Calculated properties

Crystal	Symmetry	Theory	Result
Au1 P4 Sn5	I4/mmm, No. 139	r2SCAN	gold 5d density of states at the Fermi energy per eV per gold atom 0.068; tin 5s density of states at the Fermi energy per eV per tin atom 0.14; tin 5p density of states at the Fermi energy per eV per tin atom 0.29; phosphorus 3p density of states at the Fermi energy per eV per phosphorus atom 0.33
La5 Sn3	I4/mcm, No. 140	r2SCAN	lanthanum 5d density of states at the Fermi energy per eV per lanthanum atom 1.06; lanthanum 4f density of states at the Fermi energy per eV per lanthanum atom 0.078; tin 5s density of states at the Fermi energy per eV per tin atom 0.016; tin 5p density of states at the Fermi energy per eV per tin atom 0.17
Mo2 Pt3 Rh3	P6̄m2, No. 187	r2SCAN	molybdenum 4d density of states at the Fermi energy per eV per molybdenum atom 1.46; rhodium 4d density of states at the Fermi energy per eV per rhodium atom 1.25; platinum 5d density of states at the Fermi energy per eV per platinum atom 0.68
Ag3 Sc3 Zr2	Immm, No. 71	r2SCAN	scandium 3d density of states at the Fermi energy per eV per scandium atom 1.11; zirconium 4d density of states at the Fermi energy per eV per zirconium atom 1.29; silver 4d density of states at the Fermi energy per eV per silver atom 0.096
Cs3Ag2Br7	I4/mmm	r2SCAN+rVV10	silver 4d density of states at the Fermi energy per eV per silver atom 0.30; bromine 4p density of states at the Fermi energy per eV per bromine atom 0.23
O12 P3 Te1 Ti1	R3c, No. 161	r2SCAN	titanium 3d density of states at the Fermi energy per eV per titanium atom 0.019; phosphorus 3p density of states at the Fermi energy per eV per phosphorus atom 0.014; tellurium 5s density of states at the Fermi energy per eV per tellurium atom 0.47; tellurium 5p density of states at the Fermi energy per eV per tellurium atom 0.018; oxygen 2p density of states at the Fermi energy per eV per oxygen atom 0.061
Bi1 Ge5 La8	I4̄, No. 82	r2SCAN	lanthanum 5d density of states at the Fermi energy per eV per lanthanum atom 0.90; lanthanum 4f density of states at the Fermi energy per eV per lanthanum atom 0.066; germanium 4s density of states at the Fermi energy per eV per germanium atom 0.008; germanium 4p density of states at the Fermi energy per eV per germanium atom 0.093; bismuth 6s density of states at the Fermi energy per eV per bismuth atom 0.005; bismuth 6p density of states at the Fermi energy per eV per bismuth atom 0.063
RhAl2	Fd-3m	r2SCAN	rhodium 4d density of states at the Fermi energy per eV per rhodium atom 0.43; aluminum 3p density of states at the Fermi energy per eV per aluminum atom 0.29
La4 Ni1 Sn2	P2₁/m, No. 11	r2SCAN	lanthanum 5d density of states at the Fermi energy per eV per lanthanum atom 0.71; lanthanum 4f density of states at the Fermi energy per eV per lanthanum atom 0.070; nickel 3d density of states at the Fermi energy per eV per nickel atom 0.18; tin 5s density of states at the Fermi energy per eV per tin atom 0.015; tin 5p density of states at the Fermi energy per eV per tin atom 0.22
O6 Pt1 Rb1 Te1	P312, No. 149	r2SCAN	platinum 5d density of states at the Fermi energy per eV per platinum atom 0.33; tellurium 5s density of states at the Fermi energy per eV per tellurium atom 0.001; tellurium 5p density of states at the Fermi energy per eV per tellurium atom 0.014; oxygen 2p density of states at the Fermi energy per eV per oxygen atom 0.097
Cu3 La2 P4 Pd1	P4̄m2, No. 115	r2SCAN	lanthanum 5d density of states at the Fermi energy per eV per lanthanum atom 0.21; lanthanum 4f density of states at the Fermi energy per eV per lanthanum atom 0.096; palladium 4d density of states at the Fermi energy per eV per palladium atom 0.28; copper 3d density of states at the Fermi energy per eV per copper atom 0.14; phosphorus 3p density of states at the Fermi energy per eV per phosphorus atom 0.36
Al1 Au1 Tb1	Pnma, No. 62	r2SCAN	terbium 5d density of states at the Fermi energy per eV per terbium atom 0.79; gold 5d density of states at the Fermi energy per eV per gold atom 0.086; aluminum 3p density of states at the Fermi energy per eV per aluminum atom 0.43